Simulation summary

| Crystal | Symmetry | Case | Theory | Remark | Volume [Å³ per atom] |
|---|---|---|---|---|---|
| NbMoSe2S2 | P3m1 | P3m1 ordering, 10% unlike pairs | LDA | - | 18.8 |
| MgMnS2 | R3m | - | LDA | not the ground state | 21.4 |